DFT results

Co(acac)3 adsorbed on Si-terminated CoSi2(111) precovered with 4.0 CH3 per nm², 1.49 nm² cell, acac: acetylacetonate by rev-vdW-DF2 → longest C–C bond in the adsorbed species 1.51 Å, intra-adsorbate Co–O bond length 1.89 Å, intra-adsorbate C–O bond length 1.28 Å
Hf(CH3O)(MeCp)(CH3) adsorbed on Hf/N-terminated HfN(100) by rev-vdW-DF2 → longest C–C bond in the adsorbed species 1.50 Å, intra-adsorbate Hf–O bond length 2.11 Å, intra-adsorbate C–O bond length 1.42 Å